DFT results

crystal & symmetry & system & method & result \\
\hline
CaGa$_{2}$O$_{4}$ & P2$_{1}$ & - & HSE06 hybrid DFT & incompressibility 69 GPa \\
Ga$_{3}$BAs$_{4}$ & R3m & in the Ga$_{3}$BP$_{4}$ lattice & AM05 & calculated band gap 0.28 eV \\
KTiF$_{5}$ & Immm & - & BLYP+U & wavenumber of the lowest-lying optical phonon at the Brillouin zone centre (negative if imaginary) 39.22 cm⁻¹; average high-frequency dielectric constant 2.019; directionally averaged long-wavelength refractive index 1.421 \\
SiC$_{2}$N$_{4}$ & Pn-3m & at p = 3 GPa & HSE06 hybrid DFT & V/N 20.4 A^3/atom \\